First-principles data

[r2SCAN meta-GGA] InZn [#221]: volume = 20.7 Å³ per atom